DFT results

Task: estimate the r2SCAN+rVV10 result for BaAlAs2 (space group Immm).
Answer: As 4p-band center vs. E_F (occupied states) -2.07 eV